Calculated properties

- a-SiC:H (42 at.% H, Si40C44H60), reaction Si-Si + H2 → Si-H + H-Si of one molecule with one Si-Si bond, average of 3 typical bonds: r²SCAN+rVV10 (remark: barely checked against measurements; the glass is a bond-switching model; probably about 0.2 eV too low, to judge by coupled cluster on molecules; at some sites a higher saddle may lie on the way; at some sites the search may have missed a lower form; at some sites the molecule is no longer intact at the start) activation energy relative to the molecule's lowest-energy state next to the bond 2.38 eV
- clean TiN(100) surface, reaction [C4H9S]* + MoCl5 → Cl* + [C4H9S]MoCl4 at a full inhibitor layer of butanethiol (bound by BuSH → C4H9S* + ½ H2; 5.6 per nm²), less one molecule per cell,, supercell area of 1.78 nm²: r²SCAN+rVV10 (remark: not checked against measurements; other bonds change too; the reference layer relaxed to a lower form) net reaction energy with reactants and products at infinite separation -0.44 eV
- the gas-phase dissociative electron attachment e⁻ + ZnMe(SiMe3) → ZnMe⁻ + SiMe3: ωB97M-V//ωB97X-D3(BJ) (remark: not checked against measurements) thermodynamic threshold energy at 0 K 2.16 eV
- dissociation of adsorbed NCCN into 2 adsorbed CN on Ru(10-15): rev-vdW-DF2 (remark: this method missed its lab check) activation barrier relative to the adsorbed reactant 0.21 eV
- amorphous indium gallium oxide with an atomic In:Ga ratio of 1:2, Ga atom (neighbours O at 1.80, 1.90, 1.96 and 2.24 Å; nearest metal Ga at 2.68 Å; 1.64 Å from the defect) with the most spin in its sphere at an O vacancy (charge +1; the missing O was bonded to 3 Ga; nearest metals Ga at 1.6 Å, Ga at 1.9 Å, Ga at 2.2 Å, In at 3.2 Å and Ga at 3.7 Å): r²SCAN (remark: a learned potential made the glass; this form is never the stable one in HSE06) s contribution to the local spin moment in the PAW sphere 0.077 electrons, on-site p spin magnetisation within the PAW radius 0.084 electrons, d-projected spin population within the atomic PAW sphere 0.012 electrons
- CuInP2S6-type monolayer of CuInP2S6 at the transition state of uniform polarization reversal, the polar form is taken with its dipole pointing up, doped by two symmetric gates, carriers at 300 K, atoms held fixed: r²SCAN+rVV10 (remark: not checked against measurements) electronic free energy relative to its polar form with 10×10¹³ holes per cm² 57.19 meV per 10-atom cell, electronic free energy relative to its polar form with 3×10¹³ holes per cm² 180.63 meV per 10-atom cell, electronic free energy relative to its polar form with 1×10¹³ holes per cm² 223.47 meV per 10-atom cell, electronic free energy relative to its polar form with no carriers 246.04 meV per 10-atom cell, electronic free energy relative to its polar form with 1×10¹³ electrons per cm² 244.42 meV per 10-atom cell, electronic free energy relative to its polar form with 3×10¹³ electrons per cm² 239.15 meV per 10-atom cell
- the gas-phase ion-pair formation e⁻ + LuH3 → LuH2⁺ + H⁻ + e⁻: ωB97M-V//ωB97X-D3(BJ) (remark: not checked against measurements) thermodynamic threshold energy at 0 K 8.77 eV
- gas-phase reaction Si(NMe2)3(acac) → Si(NMe2)3 + acac, acac: acetylacetonato: a collision-limit estimate on CCSD(T)//PBE0-D3(BJ) (remark: not checked against measurements) upper bound on log10(k∞/s⁻¹) at 200 °C -26.0, upper bound on log10(k∞/s⁻¹) at 300 °C -17.7, upper bound on log10(k∞/s⁻¹) at 400 °C -12.0
- rutile germanium oxide, C(Ge) center: r²SCAN (remark: this charge state isn't settled) C local moment for q = +3 (PAW sphere) -0.01 μB
- reaction HCHO(a) → HCO(a) + H(a) on RhSi(011) in the MnP structure with Si termination (axes b < a < c): rev-vdW-DF2 (remark: this method missed its lab check) activation barrier relative to the adsorbed reactant 0.93 eV, TS energy vs. gas-phase reactant -0.70 eV
- HNEtMe adsorbed on bare monoclinic HfO2(-111), adsorbed without dissociation, 0.76/nm²: RPBE-D3//r²SCAN+rVV10 adsorption energy (negative if bound) -1.48 eV
- bare Ir(111), O atom (bonded to H and C, and to Ir of the surface) of intact adsorbed MeOH, coverage 0.98 per nm²: PBEsol ΔSCF on r²SCAN+rVV10 geometries binding energy E_b of the oxygen 1s level with respect to the Fermi energy after calibration to one experimental line 532.93 eV
- brookite TiO2:Sn (7 Sn_Ti in 8 f.u.), one special quasirandom structure, stress-free: PBEsol (remark: the same calculation in r2SCAN+rVV10 missed its lab check; these methods wrongly put other TiO2 phases below rutile; the brookite cell's phonons weren't tested) energy relative to rutile 133.2 meV per formula unit
- cubic dysprosia (Dy2O3) (space group Ia-3), substitutional boron impurity at the dysprosium site, on the 8a site with 6 O neighbours at a mean 2.28 Å: r²SCAN with HSE06 band edges + a polaron self-interaction correction (remark: the host's gap may be too narrow; the carriers probably lie mostly on the host's atoms; 4f levels left out) transition level ε(0/+) measured from the VBM 1.31 eV, transition level ε(0/+) measured down from the CBM 4.14 eV
- second transition structure along the aqueous pathway for H3O⁺-assisted Si–N scission by HF in SiCN modeled as a Si(CH3)(OH)2-NHSiH3 cluster, 3 further explicit waters, etchant at 1 mol/L, its parts already together, associative path; at this point: H transfer: B3LYP-D4/C-PCM silicon–nitrogen separation along the bond to the leaving group 2.033 Å, imag. freq. (abs. value) 208 cm⁻¹
- wurtzite aluminum nitride, (C(N)–v(N)) defect complex, at the global minimum of its migration energy profile: HSE06 (remark: a rival form or path lies close; not checked against measurements) algebraically smallest eigenvalue of P_ij, the elastic dipole tensor, in the 0 charge state (positive if the crystal expands) 1.3 eV, second-largest principal component of the elastic dipole tensor for charge state 0 (positive if the defect expands the lattice) 4.1 eV, maximum eigenvalue of the elastic dipole tensor P_ij for q = 0 (positive = expansive) 5.7 eV
- La adatom on ThSi2-structured LaSi2(112) with Si termination, bulk-terminated, minimum-surface-energy termination: RPBE (remark: not checked against measurements; uses lower magnetic states in which it wasn't relaxed; this ideal face wouldn't be stable in equilibrium) effective formation energy at 300 °C relative to the stoichiometric bulk crystal 2.82 eV
- nickel (space group Fm-3m), atomic sulfur adsorbed on the (111) surface, S adsorbed in the fcc site at the terrace center, coordinated to 3 terrace Ni atoms, on unreconstructed stepped (557) with 12.0 Å terraces and close-packed, square-microfacet A steps, one S every 7.3 Å along the step direction: PBEsol (remark: converged only to about 0.04 eV) ΔΦ relative to the clean surface 0.03 eV
- formerly bare MgO(100) after exchanging 0.7 O per nm² for Cl at 2 Cl per O, reaction O(surface) + Cl2(g) → 2 Cl(surface) + 1/2 O2(g), cell area 1.41 nm²: r²SCAN+rVV10 (remark: not checked against measurements) mean energy of reaction for building up this coverage from zero -0.32 eV
- BH adlayer on the Mo(321) surface, A = 1.11 nm²: r²SCAN+rVV10//rev-vdW-DF2 adsorbate formation energy averaged over the layer, 0.9 nm⁻², with chemical potentials set by BH3(g) and H2(g) -2.23 eV, adsorbate formation energy averaged over the layer, 2.7 nm⁻², with chemical potentials set by BH3(g) and H2(g) -2.22 eV, adsorbate formation energy averaged over the layer, 5.4 nm⁻², with chemical potentials set by BH3(g) and H2(g) -2.20 eV, adsorbate formation energy averaged over the layer, 8.1 nm⁻², with chemical potentials set by BH3(g) and H2(g) -2.09 eV, adsorbate formation energy averaged over the layer, 10.8 nm⁻², with chemical potentials set by BH3(g) and H2(g) -2.06 eV, adsorbate formation energy averaged over the layer, 13.5 nm⁻², with chemical potentials set by BH3(g) and H2(g) -2.01 eV
- the gas-phase reaction Al(tBu)3 + NH3 → Al(tBu)2(NH2) + isobutane: r²SCAN-D4//PBE0-D3(BJ) (remark: not checked against measurements; the barrier from the reactants' complex may be much higher) enthalpy of activation, ΔH‡, at T = 298 K for a single step, with separated reactants as the zero of enthalpy -12.6 kJ mol⁻¹
- Ga vacancy with added H near the interface of amorphous SiO2 on amorphous InGaZnO4 (model 2), 2.4 Å from interface 1 on the amorphous InGaZnO4 side: TASK (remark: one site in one model; a metastable level in HSE06; the defect moves or rebonds away from this site; includes a wider rearrangement of the stack; its depth differs with its charge; the same calculation in HSE06 missed its lab check) E_t − E_v (0/-1), a-InGaZnO4 1.20 eV
- SiCl4 on an otherwise clean Al(111) surface, adsorbed without dissociation, 0.91/nm²: RPA@PBEsol//r²SCAN+rVV10 (remark: not checked against measurements; at best metastable, as a reacted form is lower in r2SCAN+rVV10) adsorption energy (negative if bound) -0.26 eV
- TS for gas-phase activation of SiH2Cl2 by Mo(CO)5 via oxidative addition to form MoH(SiHCl2)(CO)5, singlet pathway: ωB97X-V r(Si–H) for the bond being broken 1.67 Å, MBO(Si–H) for the breaking bond 0.46, incipient Mo–Si bond distance 2.63 Å, Mo–Si Mayer bond order (forming bond) 0.58, incipient Mo–H bond distance 1.77 Å, Mo–H Mayer bond order (forming bond) 0.44
- self-trapped holes (a peroxide at charge +2) in amorphous InGaZnO4 of low density (5.53 g/cm³), on atoms within a few Å of an O site at the top of the valence band, originally bonded to Ga at 1.95 Å, Zn at 1.97 Å, Zn at 2.04 Å, Zn at 2.08 Å, Fermi level at the conduction band minimum, against the perfect film: HSE06 (remark: a learned potential made the glass; not checked against measurements, and a related check on crystals missed; one site in one model) formation energy of the defect in the +2 charge state 3.10 eV
- α-quartz silicon dioxide, Os(Si) center, spin-polarized, total moment 3 μB at charge state -1 and 2 μB at charge state -2, not the lowest-energy structure but a metastable one at charge state -2: r²SCAN + one-dimensional multiphonon theory with HSE06 coupling (remark: the carrier changes its orbital on the way; the repulsion is overstated; depends on where the coupling is taken; such values missed their lab check badly, and real capture can be far faster) electron capture cross-section σ_n at 300 K via direct multiphonon emission, defect charge q = -1 before capture 5.7e-24 cm²
- the aqueous oxidation of the Ge-Te bond of GeH2(OH)-TeGeH3 (a cluster model of GeTe) by H2O2, 3 further explicit waters, etchant at 1 mol/L, multistep oxidation: ωB97M-V/SMD//B3LYP-D4 (remark: this method missed its lab check; probably too high, as this functional overestimates saddles with a long O-O bond) Gibbs energy of the first transition state relative to the separated reactants (Te-O forms, O-O breaks and H transfer, 25 °C) 121.7 kJ/mol
- HfOF2 (amorphous), reaction Hf(hfac)* + 3 F* → Hf vacancy + HfF3(hfac)(g) at a top Hf atom (originally bonded to 6 F), cell area 1.39 nm²: rev-vdW-DF2//r²SCAN+rVV10 (remark: not checked against measurements; a state may be metastable; one site of one small amorphous model) energy required for desorption of the etch product 2.38 eV
- interstitial N at the coincidence interface of tetragonal WSi2(110) with Ti-terminated TiN(111), Γ = 1/0.71 atoms/nm², 4:9 interface supercell, twisted by 0.2°, TiN lattice strained 1.2% and 0.4%: RPBE (remark: the same calculation in r2SCAN missed its lab check; an idealized interface, with no sites tried inside the TiN; the conductor would break within itself first) ΔW_sep per solute atom (Rice-Wang), solute on the WSi2 fracture surface, negative for embrittlement -0.76 eV
- diffusion of the Si self-interstitial along the coincidence interface of C54 TiSi2(001) with Si-terminated 3C-SiC(111), matched at 3:7 surface cells, rotated by 10.7°, SiC strained by 1.6% and 1%, with a the shortest axis and c the longest: PBEsol (remark: the same calculation in r2SCAN missed its lab check; an idealized interface; may depend on the cell's width) segregation energy referenced to the identical defect in bulk TiSi2 (negative values favor segregation) -0.51 eV
- CN on RhAl(110) with mixed Al/Rh termination, A = 1.01 nm²: optB88-vdW//rev-vdW-DF2 (remark: not checked against measurements; at best metastable in rev-vdW-DF2; lies above a mixture of thinner and denser layers in rev-vdW-DF2; may be far too high, as forms that rebuild the surface were set aside) ΔE_f per adsorbate at θ = 12.9 nm⁻² (ref. CH4(g), NH3(g), H2(g)) 3.37 eV
- pristine Mo(110) compared with an amorphous Si3N4 surface carrying 4.3 NH2 and 4.3 NH groups per nm², initial uptake of MoCl5 after the inhibitor pinacolborane (100 Pa; a layer with a one-molecule gap in each cell wherever it stays), precursor partial pressure 10 Pa: transition-state theory on rev-vdW-DF2//r²SCAN+rVV10 (no better than guessing on published processes) (remark: this method missed its lab check on sticking probabilities; first steps on ideal surfaces, not a film's selectivity; one patch of a glass that a learned potential made; the slab has a lower form; this approach missed its lab check on selectivity; uptake on Mo(110) is rough; uptake on Si3N4 may be too high) log10 of the relative uptake rate on Mo(110) versus Si3N4 at 250 °C 0.0, log10 of the relative uptake rate on Mo(110) versus Si3N4 at 400 °C 0.8, log10 of the relative uptake rate on Mo(110) versus Si3N4 at 550 °C 1.7